Calculated properties

At the HSE06 on r2SCAN geometries level, an O atom (bonded to 2 In and 2 Zn; 2.93 Å from the defect) at an O vacancy holding two H (charge 0; as two H on metals; the missing O was bonded to 1 In and 3 Zn; nearest metals In at 2.0 Å, Zn at 2.1 Å, Zn at 2.1 Å, Zn at 2.3 Å and In at 3.3 Å) in amorphous In-Zn oxide (In:Zn = 1:3) (remark: such values missed their lab check; a learned potential made the glass) shows an electric quadrupole coupling constant C_Q of the O-17 nucleus of -3.01 MHz.
At the HISS level, As on Si's site next to Cl on C's site in 4H-SiC [P63mc] (on the hexagonal site of C and the hexagonal site of Si, net spin 0 μB at charge +2 and 1 μB at charge +1, in a metastable form at charge +2) (remark: depends on the cell's size; such values missed their lab check) shows a PL FWHM (0 K, hole capture, initial charge +1) of 0.50 eV.
According to transition-state theory on ωB97M-V//r2SCAN+rVV10, the reaction AsH3(g) + Cl* → AsH2* + HCl(g) (exchange with a surface group; the molecule's H atom bonds to the surface group's Cl atom, and the rest of the molecule stays on the surface) at a surface Ga atom at the trench's edge on β2 phase of the otherwise clean GaAs(001)-(2×4) surface (neighbouring As capped by H, 2.55 nm² simulation cell) (remark: not checked against measurements) has a log10 of the number of barrier crossings per second per free site from the gas at 1 Torr, 400 °C of -7.6, a log10 of the number of barrier crossings per second per free site from the gas at 1 Torr, 550 °C of -5.6, a log10 of the number of barrier crossings per second per free site from the gas at 1 Torr, 700 °C of -4.2, a log10(k/s⁻¹) from the adsorbed state at 400 °C of -2.4, a log10(k/s⁻¹) from the adsorbed state at 550 °C of 0.4 and a log10(k/s⁻¹) from the adsorbed state at 700 °C of 2.4.
At the HSE06 level, the magnesium–tungsten complex (Mg(Hf)–W(Hf)) in ordered Hf0.5Zr0.5O2 [Pc] (polar orthorhombic phase, Hf and Zr in alternate (001) planes, charge -2, spin 1, about C1 symmetry, nucleus: Hf with 7 O at 2.05 to 2.25 Å, 3.53 Å from the atom with the most spin) shows a spin-up minus spin-down electron count in the atom's Voronoi cell of 0.003 electrons and a d-projected spin magnetization within the atom's PAW sphere of 0.002 electrons.
According to r2SCAN with semicore states, an O atom (bonded to 2 In and 1 Ga at 1.82 to 2.13 Å) in amorphous multicomponent oxide with In, Ga and Zn cations in a mole ratio of 2:3:1 (melt-quench model no. 4, without defects) (remark: such values missed their lab check; a learned potential made the glass) has an electric quadrupole coupling constant C_Q of the O-17 nucleus of 5.16 MHz.
At the r2SCAN level, H interstitial in amorphous In-Si-O (In:Si = 5:1) (+1 charge state, OH with O bonded to In×2 (2.08/2.14 Å), d(H···O) = 1.71 Å to the next O) (remark: a learned potential made the glass; this method's wavenumbers just missed their lab check) shows a harmonic O–H stretch wavenumber of 3378 cm^-1, an O–H bond length of 0.982 angstrom and a Bader charge of H of 0.64 e.
At the RPBE ΔSCF on r2SCAN+rVV10 geometries level, a surface Ag atom (bonded to 2 H and 9 Ag; 0.1 Å above the adsorbate-free surface's top heavy atom) beside the adsorbed product of the step H2 → H* + H* (H2 dissociates at a bond to H) on bare Ag(111) (coverage 0.87 per nm²) (remark: the product may have lower forms) shows an Ag 3d5/2 binding energy (referenced to the Fermi level, calibrated to one measured line) of 368.40 eV and an Ag 3d5/2 chemical shift referenced to the substrate's own Ag 3d5/2 line of 0.09 eV.
According to optB86b-vdW on r2SCAN geometries, vacancy-mediated migration of palladium in tetragonal AlTiN2 [I41/amd] (ordered-alloy cell, substitutional defect at N as a complex with a N monovacancy) (remark: the same calculation in r2SCAN missed its lab check) has an Ea for diffusion at constant cv of 2.57 eV.
According to rev-vdW-DF2, the reaction Ru(CH2CHCH2)2(cod)* → Ru(CH2CHCH2)(CH2CHCH)(cod)* + H* on Ru(0001) precovered with 7.5 NH per nm² (1.59 nm² cell, cod: 1,5-cyclooctadiene) (remark: this method missed its lab check on clean surfaces' barriers; the layer has a lower arrangement that the search missed; it binds differently on the clean surface) has a difference in gas-referenced transition-state energy between the covered and clean surfaces (covered − clean) of 0.65 eV.
At the binary-encounter-Bethe (BEB) theory on G0W0 levels//ωB97X-D3(BJ) level, gaseous SiH(OH)3 (name: trihydroxysilane) (remark: this method missed its lab check) shows a peak electron-impact TICS of 8.86 Å².
At the r2SCAN+rVV10 on rev-vdW-DF2 geometries level, an ordered monolayer of the alcohol C12H26O (R-OH → RO* + H*, R = dodecyl, H* on a surface anion) on α-Al2O3 (surface orientation (1-102), no adsorbates) (grafting density 2.74 molecules/nm², 2 per simulation cell) (remark: this kind of calculation missed its lab check; such changes were mostly too negative) shows a work function shift ΔΦ on coating (vacuum-level step, excluding band bending) of -0.65 eV.
At the transition-state theory on r2SCAN+rVV10 level, the reaction SiH2CH3* → SiH2* + CH3* (decomposition of an adsorbed fragment; the group's CH3 moves to a surface Si atom that is two bonds from its site, and its Si atom bonds to a surface Ge atom that is two bonds from its site) at the two atoms of one dimer (Si-SiH2CH3 and Si-H) on otherwise uncovered Si0.5Ge0.5(001)-2×1, commensurate with the silicon lattice at −2.0% strain (2.36 nm² surface cell) (remark: this method missed its lab check on barriers; a lower path may exist; a state with two lone dangling bonds may have a lower, spin-polarized form; may be too high, as neighbouring dimers tilt alike at a saddle; one random arrangement of the alloy; the reference surface relaxed to a lower form) shows a log k (base 10, s⁻¹), 400 °C of 3.0, a log k (base 10, s⁻¹), 600 °C of 5.0, a log k (base 10, s⁻¹), 800 °C of 6.4 and a log k (base 10, s⁻¹), 1000 °C of 7.3.